Computed values

Q: What does rev-vdW-DF2 give for W_Nb in NbSi2(10-12) (Si-terminated, site depth 4.1 Å)?
A: The distance from W to the nearest Nb is 3.20 Å.